1. Sb4S3Te3 (C2/m), -1.2% uniaxial strain along [001]: SevenNet-0+D3(BJ) (machine-learned potential) strain energy per atom 0.399 meV/atom, uniaxial stress (+ tensile, − compressive) -0.368 GPa
2. SiO₂ (Fddd), under uniaxial strain of +0.5% in the [100] direction: SevenNet-l3i5 (machine-learned potential) strain energy per atom 0.137 meV/atom, uniaxial stress (+ tensile, − compressive) 0.630 GPa